{"compound": "CeTeS", "space_group": "Pnma", "method": "r2SCAN+rVV10", "net spin moment [μ_B/atom]": 0.00}
{"compound": "FrFe2Br8", "space_group": "C2/m", "method": "r2SCAN+U+rVV10", "net spin moment [μ_B/atom]": 0.00}
{"compound": "ScFeB4", "space_group": "Pbam", "method": "r²SCAN", "net spin moment [μ_B/atom]": 0.00}
{"compound": "CsMnSe2", "space_group": "Immm", "method": "r2SCAN+rVV10", "net spin moment [μ_B/atom]": 0.00}